Computed values

- Au5Ag [#187]: EAM (force field) V/N 17 Å3/atom
- MoN2 (molybdenum dinitride) [#227]: HSE06 lowest q = 0 optical phonon frequency ν_opt (minus sign if imaginary) 66.41 1/cm
- IrPtAl4 [#12]: r2SCAN V/N 14 Å3/atom
- Ti3SeS5 [#146]: r2SCAN+D3(BJ) formation enthalpy -1.5 eV per atom
- orthorhombic lanthanum scandium oxide, +2.4% uniaxial strain parallel to [010]: PBEsol static εr 33; vs measured: unstrained LaScO3 (Pnma): static permittivity 30 (298 K)
- Mg2STe [#160], ε_biax = +4.5% in the (0001) plane, all other strains zero: r2SCAN mean NN distance 2.599 angstrom, shortest Te nearest-neighbour distance 2.790 angstrom, maximum first-shell Te–neighbour separation r_max 2.836 angstrom
- Cs2PtCl2Br2 [Pmm2], -2% biaxial strain in the (001) plane: r2SCAN (remark: without LO-TO splitting) highest Γ-point phonon frequency 302 1/cm
- CaPtPb2O6 [#65], pressurized to 7.5 GPa: optB88-vdW V/N 14 Å3/atom
- CdHgZn2Se4 [P3m1]: r2SCAN V/N 26 Å3/atom
- CaLa2PtAl3Ge2 [#38]: PBEsol intrinsic resistivity at 300 K 95 μΩ·cm
- FeNiCu2 [#119]: MS-B86bl magnetic moment per atom 0.9 μ_B/atom
- Hf2CuGe [#123]: HSEsol computed VBM–CBM gap 0.0 eV
- wurtzite aluminium nitride [#186], -1% uniaxial strain parallel to [0001]: HSE06 computed direct gap Eg,dir 5.615 eV; vs measured: unstrained AlN (wurtzite, P63mc): band gap 6.2 eV (298 K)
- CaMgO2 (calcium magnesium dioxide) [#59], ε_biax = +2.4% in the (001) plane: PBEsol V/N 12 Å3/atom
- Ga2Al2P3Sb [C2]: r2SCAN (remark: without LO-TO splitting) highest Γ-point phonon frequency 434 1/cm
- MoRh3Ga2 [P4/mmm]: PBEsol formation enthalpy -0.5 eV per atom
- In3BP3Sb [#38]: PET-MAD-S 1.6 (machine-learned potential) ΘD (elastic) 307.7 K
- GeSi10C [#156], ε_biax = -1% in the (0001) plane: LDA total energy per atom referenced to zero strain 2.607 meV/atom, average in-plane stress (σxx + σyy)/2 (tensile > 0) -2.338 GPa
- TiAuAg2 [#139]: PBEsol elastic constant C12 128.2 GPa, elastic constant C13 129.1 GPa, elastic constant C33 167.0 GPa, elastic constant C44 79.53 GPa, maximum spin magnetic moment on a single atom 0.311 μB, isotropically averaged Drude plasma energy 3.434 eV
- Ti3Ta2NbFe3Ru3 [#35]: r2SCAN formation enthalpy -0.4 eV per atom
- ScZrCoZn [P4mm]: PBEsol DOS near EF (about ±0.4 eV) 0.812 states/eV per atom, spin polarization near EF -0.65 %
- HfWNb2C4 [#47]: optPBE-vdW DOS near EF (about ±0.2 eV) 0.348 states/eV per atom
- Ca2ZnAs2 [#36]: PBEsol harmonic average of the effective mass of holes over crystal directions 0.258 m_0, Voigt–Reuss–Hill shear modulus 31.96 GPa, Young's modulus E in the Hill approximation 79.40 GPa, maximum zone-centre vibrational frequency of the computational cell 258.4 1/cm, isotropic Poisson ratio (VRH) 0.242, isotropic aggregate VP 4.694 km s⁻¹
- Hf2WCu [#123]: PBEsol DOS near EF (about ±0.2 eV) 0.874 states/eV per atom, ⟨vF⟩ 4.045 10⁵ m/s, Voigt–Reuss–Hill shear modulus 60.37 GPa, Young's modulus E in the Hill approximation 160.3 GPa, elastic constant C11 235.4 GPa, elastic constant C12 142.2 GPa